When a complex of a Zr-for-Hf substitution and a Nb-for-Hf substitution in monoclinic HfO2 (charge 0, spin 1/2, about C1 symmetry, nucleus: O with 1 Nb at 2.00 Å and 2 Hf at 2.07 to 2.13 Å, 2.0 Å from the atom with the most spin) is calculated with PBEsol on HSE06 geometries (remark: the sign means little, as η is near 1), the quadrupole coupling eQVzz/h of ¹⁷O is 1.42 MHz.